Calculated properties

[HSE06] indium monoarsenide, Mg interstitial defect (Mg_i), charge state +2: d(Mg–As) for the 4 closest As atoms = 2.64 Å, longitudinal force constant ΦL(Mg–As) for the 4 As atoms nearest to Mg = 2.7 eV/Å², d(Mg–In) for the 6 closest In atoms = 3.18 Å, longitudinal force constant ΦL(Mg–In) for the 6 In atoms nearest to Mg = 1.5 eV/Å²